Within hybrid DFT (HSE06), CrYb₂Na₃O₆ in C2/m is found to have a computed Eg^dir of 4.49 eV.

HfY₄As₅ in I4/m was studied in DFT (r2SCAN), where its interband imaginary permittivity ε″ at 0.5 eV equals 6.2, its interband imaginary permittivity ε″ at 0.75 eV equals 2.3, its interband imaginary permittivity ε″ at 1 eV equals 2.7, its interband imaginary permittivity ε″ at 1.25 eV equals 4.7, its interband imaginary permittivity ε″ at 1.5 eV equals 6.3 and its interband imaginary permittivity ε″ at 2 eV equals 9.2.

Au₂PdCa₈ in C2/m was studied in DFT (r2SCAN), where its first-neighbor distance r(Ca–Pd) equals 2.80 Å and its first-neighbor distance r(Ca–Au) equals 2.96 Å.

Within r2SCAN+rVV10, VK₄P₂S₉ in Pna2₁ is found to have a C11 of 41.0 GPa, a C12 of 10.2 GPa, a C13 of 19.4 GPa, a C22 of 46.4 GPa, a C23 of 9.9 GPa and a C33 of 35.3 GPa.